Simulation summary

r2SCAN with HSE06 band edges gives Si at the B position in rhombohedral BaAl₂O(BO₃)₂ [R32, no. 155] (in the growth that favours it most) a formation energy in the +1 charge state with the Fermi level at the valence band maximum of -1.13 eV, a formation energy in the 0 charge state with the Fermi level at the valence band maximum of 2.09 eV and a formation energy in the -1 charge state with the Fermi level at the valence band maximum of 6.66 eV.
DFT-r2SCAN gives tetragonal diindium trisulfide(112) [I4₁/amd, no. 141] (terminated by half a plane of InS₂, with InS₂ and S beneath) a surface energy γ of 0.38 J/m^2.
r2SCAN+rVV10 gives monoclinic diantimony triselenide [P2₁/c, no. 14] an exfoliation energy of 22.5 meV Å⁻², an E_exfoliation of 126 meV per atom and a depth of the monolayer valence band maximum below the vacuum level of 5.44 eV.
DFT-HSE06 gives Se on the Zn site in tetragonal ordered ZnTe₀.₅Se₀.₅ [P4̄m2, no. 115] a (+/0) CTL above the VBM of 0.16 eV, a (+/0) CTL below the CBM of 1.83 eV, a (0/2-) CTL above the VBM of 1.47 eV and a (0/2-) CTL below the CBM of 0.52 eV.